formula	symmetry	case	method	remark	result
Mo	Im-3m	jump of one solute V atom into a neighboring Mo vacancy, 2.73 Å jump with fractional vector 0.5, 0.5, 0.5	PBEsol + a wind-force scattering model	the same calculation in r2SCAN missed its lab check; its sign is often wrong in transition metals	wind effective charge–resistivity product K for current along the hop direction (negative if the atom is pushed with the electrons) 79 uOhm cm
hexagonal Zr4Al3	P6/mmm	hop of a host Zr atom into an adjacent Zr vacancy, atom leaves Zr site 2e for Zr site 2d, 3.4 Å away, moving by (0.33, 0.67, 0.24) in direct coordinates	RPBE + a wind-force scattering model	the same calculation in r2SCAN missed its lab check; the calculated sign isn't robust; its sign is often wrong in transition metals	wind effective charge–resistivity product K for current along the hop direction (negative if the atom is pushed with the electrons) 41 uOhm cm
monoclinic AuAl	P21/m	hop of a host Al atom into an adjacent Al vacancy, atom moves 3.43 Å from the 2e aluminum site lying 2.61 Å from its nearest neighbor, gold, to a symmetry-related site, a shift of (0, -1, 0) in direct coordinates, unit cell with β = 92°	PBEsol + a wind-force scattering model	the same calculation in r2SCAN missed its lab check; the jump passes through an intermediate minimum	wind effective charge–resistivity product K for current along the hop direction (negative if the atom is pushed with the electrons) -78 uOhm cm
Cu3Al	Pmmn	jump of one host Al atom into a neighboring Al vacancy, 3.63 Å jump with fractional vector -0.5, -0.5, -0.33, with the a axis shorter than b	r2SCAN + a wind-force scattering model	this method missed its lab check	wind effective charge–resistivity product K for current along the hop direction (negative if the atom is pushed with the electrons) -81 uOhm cm; electron-wind coefficient K = Z*_wind ρ for current along a (negative for a push along the electron flow) -46 uOhm cm; electron-wind coefficient K = Z*_wind ρ for current along b (negative for a push along the electron flow) -99 uOhm cm; wind effective valence multiplied by resistivity, K, for current flow parallel to c (negative sign for a wind force along the electron flow) -96 uOhm cm
cubic Al (aluminum)	Fm-3m	exchange of a solute Ga atom with a neighboring Al vacancy, d = 2.83 Å, Δ(x, y, z) = (0, 0.5, 0.5) in fractional coordinates	r2SCAN + a wind-force scattering model	this method missed its lab check	wind effective charge–resistivity product K for current along the hop direction (negative if the atom is pushed with the electrons) -138 uOhm cm
cubic Ir (iridium)	Fm-3m	exchange of a solute Fe atom with a neighboring Ir vacancy, d = 2.72 Å, Δ(x, y, z) = (0, 0.5, 0.5) in fractional coordinates	PBEsol + a wind-force scattering model	the same calculation in r2SCAN missed its lab check; its sign is often wrong in transition metals	wind effective charge–resistivity product K for current along the hop direction (negative if the atom is pushed with the electrons) 73 uOhm cm
cubic Ta (tantalum metal)	Im-3m	exchange of a solute Zn atom with a neighboring Ta vacancy, d = 2.86 Å, Δ(x, y, z) = (0.5, 0.5, 0.5) in fractional coordinates	PBEsol + a wind-force scattering model	the same calculation in r2SCAN missed its lab check; its sign is often wrong in transition metals	wind effective charge–resistivity product K for current along the hop direction (negative if the atom is pushed with the electrons) 66 uOhm cm
W	Im-3m	jump of one solute Ru atom into a neighboring W vacancy, 2.74 Å jump with fractional vector 0.5, 0.5, 0.5	r2SCAN + a wind-force scattering model	this method missed its lab check; its sign is often wrong in transition metals	wind effective charge–resistivity product K for current along the hop direction (negative if the atom is pushed with the electrons) -356 uOhm cm
cubic Al3Zr (zirconium trialuminide)	Pm-3m	hop of a host Al atom into an adjacent Al vacancy, d = 2.89 Å, Δ(x, y, z) = (0.5, 0.5, 0) in fractional coordinates	r2SCAN + a wind-force scattering model	this method missed its lab check; its sign is often wrong in transition metals	wind effective charge–resistivity product K for current along the hop direction (negative if the atom is pushed with the electrons) -42 uOhm cm
orthorhombic YSi (yttrium monosilicide)	Cmcm	hop of a host Y atom into an adjacent Y vacancy, d = 3.69 Å, Δ(x, y, z) = (-0.5, -0.22, -0.5) in fractional coordinates	RPBE + a wind-force scattering model	the same calculation in r2SCAN missed its lab check; its sign is often wrong in transition metals	wind effective charge–resistivity product K for current along the hop direction (negative if the atom is pushed with the electrons) -174 uOhm cm
rhombohedral Al5Mo	R-3c	hop of a host Al atom into an adjacent Al vacancy, atom moves 2.83 Å from a 12c aluminum site to a symmetry-related one, a shift of (-0.33, -0.67, 0) in direct coordinates	RPBE + a wind-force scattering model	the same calculation in r2SCAN missed its lab check; its sign is often wrong in transition metals	wind effective charge–resistivity product K for current along the hop direction (negative if the atom is pushed with the electrons) -57 uOhm cm
cubic Ag (elemental silver)	Fm-3m	exchange of a solute Zr atom with a neighboring Ag vacancy, d = 2.9 Å, Δ(x, y, z) = (0, 0.5, 0.5) in fractional coordinates	PBEsol + a wind-force scattering model	the same calculation in r2SCAN missed its lab check; may depend on the cell's size	wind effective charge–resistivity product K for current along the hop direction (negative if the atom is pushed with the electrons) -557 uOhm cm
orthorhombic HfAl	Cmcm	hop of a host Al atom into an adjacent Al vacancy, d = 3.25 Å, Δ(x, y, z) = (1, 0, 0) in fractional coordinates	LAK + a wind-force scattering model	the same calculation in r2SCAN missed its lab check; its sign is often wrong in transition metals	wind effective charge–resistivity product K for current along the hop direction (negative if the atom is pushed with the electrons) 143 uOhm cm
trigonal Pd2Al3	P-3m1	hop of a host Al atom into an adjacent Al vacancy, 2.86 Å hop from the Al 2d site to a symmetry-equivalent site, Δr = (0.33, 0.67, -0.29) in fractional coordinates	RPBE + a wind-force scattering model	the same calculation in r2SCAN missed its lab check; its sign is often wrong in transition metals	wind effective charge–resistivity product K for current along the hop direction (negative if the atom is pushed with the electrons) -132 uOhm cm
tetragonal Al3V (vanadium trialuminide)	I4/mmm	hop of a host Al atom into an adjacent Al vacancy, D0_22 phase, 2.78 Å hop of Al from Wyckoff position 2b to Wyckoff position 4d, jump vector (-0.5, 0, -0.25) in fractional coordinates	RPBE + a wind-force scattering model	the same calculation in r2SCAN missed its lab check; the scattering model may not suit this case; may be far off, as the crystal has few carriers; the calculated sign isn't robust; its sign is often wrong in transition metals	wind effective charge–resistivity product K for current along the hop direction (negative if the atom is pushed with the electrons) -24 uOhm cm
hexagonal TaSi2 (tantalum disilicide)	P6222	hop of a host Si atom into an adjacent Si vacancy, d = 2.55 Å, Δ(x, y, z) = (0.32, 0.16, 0.33) in fractional coordinates	RPBE + a wind-force scattering model	the same calculation in r2SCAN missed its lab check; its sign is often wrong in transition metals	wind effective charge–resistivity product K for current along the hop direction (negative if the atom is pushed with the electrons) -84 uOhm cm